BH₂ on Ru(101̄5) + 2.4 Me-amd/nm² precoverage (1.69 nm² cell, Me-amd: N,N'-dimethylacetamidinate) was studied in rev-vdW-DF2 (remark: this method missed its lab check on clean surfaces; the clean surface's cell may differ in width), where its change in E_ads with respect to the pristine surface (positive = less strongly bound) equals 0.28 eV.